* Rb<sub>3</sub>Sr<sub>2</sub>NpO<sub>6</sub> (C2/m, monoclinic): r²SCAN volume per atom 18.6 Å³/atom